Calculated properties

formula  space group  case  theory  result  experiment
ReAl2  Immm  no spin  r2SCAN  ρ 9.28 g cm⁻³; E_coh 5.20 eV/atom; total DOS at the Fermi energy 0.642 per eV per atom  -
HfFePt2  I4/mmm  -  r2SCAN  ρ 16.64 g cm⁻³; E_compound − E_competing phases 51 meV atom⁻¹; E_coh 6.44 eV/atom; total DOS at the Fermi energy 0.44 per eV per atom  -
Bi2CuO4  P-1  -  r²SCAN+U+rVV10  ρ 8.93 g cm⁻³; E_compound − E_competing phases 66 meV atom⁻¹  Bi2CuO4 (P4/ncc): density 8.56 g/cm³
Bi6MoO9Cl6  Pc  -  r²SCAN+D4  ρ 7.18 g cm⁻³; E_compound − E_competing phases 31 meV atom⁻¹  -
K2NaY5Bi4Se2  R-3m  -  r²SCAN+rVV10  ρ 5.30 g cm⁻³; E_compound − E_competing phases 31 meV atom⁻¹; E_coh 4.09 eV/atom; total DOS at the Fermi energy 0.21 per eV per atom  -
Zr3Al8C8S2  P-3m1  -  r2SCAN  ρ 3.81 g cm⁻³; E_coh 5.99 eV/atom; total DOS at the Fermi energy 0.124 per eV per atom  -
Hf5Ge3  P63/mcm  -  r2SCAN  ρ 12.15 g cm⁻³; E_compound − E_competing phases 8 meV atom⁻¹; E_coh 6.17 eV/atom; total DOS at the Fermi energy 0.37 per eV per atom  -
Ca2N3  C2/m  NM calculation  r2SCAN  ρ 2.71 g cm⁻³; E_coh 4.36 eV/atom; total DOS at the Fermi energy 0.351 per eV per atom  -
Y2CClF  P3m1  -  r²SCAN+rVV10  ρ 4.53 g cm⁻³; E_compound − E_competing phases 18 meV atom⁻¹; E_coh 6.01 eV/atom  -
Zr3Re2Si3C  P63/mcm  -  r2SCAN  ρ 9.20 g cm⁻³; E_compound − E_competing phases 108 meV atom⁻¹; E_coh 6.68 eV/atom; total DOS at the Fermi energy 0.42 per eV per atom  -
ScO(NO3)  Cmme  -  rev-vdW-DF2  ρ 2.56 g cm⁻³  -
GaBAs2  Pna21  -  r2SCAN  ρ 5.40 g cm⁻³; E_compound − E_competing phases 115 meV atom⁻¹; E_coh 3.87 eV/atom  -
K2ThOs4Si2P2  I4/mmm  -  r2SCAN  ρ 9.14 g cm⁻³; E_coh 5.68 eV/atom; total DOS at the Fermi energy 0.401 per eV per atom  -
ThB2O5  P3121  -  r2SCAN  ρ 7.01 g cm⁻³; E_compound − E_competing phases -13 meV atom⁻¹; E_coh 7.26 eV/atom  ThB2O5 (monoclinic, C2/m): density 5.53 g/cm³
Mg4In4SiTe12  I-4  -  r²SCAN+rVV10  ρ 4.90 g cm⁻³; E_compound − E_competing phases 32 meV atom⁻¹; E_coh 3.10 eV/atom  -
NaPb14GdTe24  P1  -  r²SCANh  ρ 7.32 g cm⁻³; E_compound − E_competing phases 88 meV atom⁻¹  -
Hf2ZrO6  P42/mnm  -  r2SCAN  ρ 7.93 g cm⁻³; E_compound − E_competing phases 48 meV atom⁻¹; E_coh 7.67 eV/atom  -
PbIn4Te3  I4/mcm  -  r²SCAN+rVV10  ρ 7.09 g cm⁻³; E_compound − E_competing phases 70 meV atom⁻¹; E_coh 2.90 eV/atom; total DOS at the Fermi energy 0.06 per eV per atom  -
NaSr5GeSe5  Cm  -  r2SCAN  ρ 4.26 g cm⁻³; E_compound − E_competing phases 43 meV atom⁻¹; E_coh 4.19 eV/atom  -
SrCu3Ti4O12  Im-3  -  r²SCAN+U  ρ 5.34 g cm⁻³; E_compound − E_competing phases 10 meV atom⁻¹  -
CaScHf2ON3  P4/nmm  -  PBEsol  ρ 8.85 g cm⁻³; E_compound − E_competing phases 46 meV atom⁻¹; total DOS at the Fermi energy 0.18 per eV per atom  -
LiPt3  I4/mmm  -  r2SCAN  ρ 17.11 g cm⁻³; E_compound − E_competing phases 128 meV atom⁻¹; E_coh 5.00 eV/atom; total DOS at the Fermi energy 1.08 per eV per atom  -
In8Ga6O21  P63/m  -  r2SCAN  ρ 6.75 g cm⁻³; E_compound − E_competing phases 11 meV atom⁻¹; E_coh 4.68 eV/atom  -
HfCu2Si2  Cmcm  -  r2SCAN  ρ 8.39 g cm⁻³; E_compound − E_competing phases 52 meV atom⁻¹; E_coh 5.06 eV/atom; total DOS at the Fermi energy 0.30 per eV per atom  -
CaHgO2  P63/mmc  -  r2SCAN  ρ 6.56 g cm⁻³; E_compound − E_competing phases -110 meV atom⁻¹; E_coh 3.98 eV/atom  -
PbHfO4  P2/c  -  r2SCAN  ρ 9.57 g cm⁻³; E_compound − E_competing phases 27 meV atom⁻¹; E_coh 5.78 eV/atom  -
InS  I4/mmm  -  r²SCAN+rVV10  ρ 5.54 g cm⁻³; E_compound − E_competing phases 24 meV atom⁻¹; E_coh 3.53 eV/atom  InS (Pnnm): density 5.18 g/cm³
(CH4)(S8)  P4/n  -  r²SCAN+D4  ρ 1.81 g cm⁻³; E_compound − E_competing phases 4 meV atom⁻¹  -
YMoS3  R-3  -  r2SCAN  ρ 3.67 g cm⁻³; E_compound − E_competing phases 301 meV atom⁻¹; E_coh 5.06 eV/atom  -
GeO2  Pbcn  -  r2SCAN  ρ 6.29 g cm⁻³; E_coh 4.98 eV/atom  GeO2 (phase not stated): density 4.228 g/cm³ (298 K); GeO2 (rutile, P42/mnm): cohesive energy 4.928 eV per atom
ordered NiAs0.5P0.5  P21/c  -  r2SCAN  ρ 6.93 g cm⁻³; E_compound − E_competing phases 51 meV atom⁻¹; E_coh 4.26 eV/atom; total DOS at the Fermi energy 0.33 per eV per atom  -
NaSc5Ir4Au2  P4/mmm  -  PBEsol  ρ 11.25 g cm⁻³; E_compound − E_competing phases 32 meV atom⁻¹; total DOS at the Fermi energy 0.25 per eV per atom  -